First-principles data

La2Pd2ZnSn (space group Pmc21, no. 26)
functional: rev-vdW-DF2
remark: doubtful: it includes the strain energy of another functional's geometry
mixing enthalpy with respect to Pnma LaPdZn and Pnma LaPdSn: 19.50 meV atom⁻¹